Calculated properties

NaBa₂SbO [#123] by MACE-MPA-0 (machine-learned potential) => shear modulus (Hill average) 25.99 GPa, Young's modulus (Hill average) 64.24 GPa, elastic constant C11 79.35 GPa, elastic constant C12 22.09 GPa, elastic constant C13 24.65 GPa, elastic constant C33 64.81 GPa